Calculated properties

[r²SCAN with HSE06 band edges] Rh3Pa3Sb4 (I-43d, No. 220), carbon on the antimony site, defect formation energy minimized over growth conditions: formation energy E_f of the defect with charge -1 for a Fermi level at the top of the valence band = 4.04 eV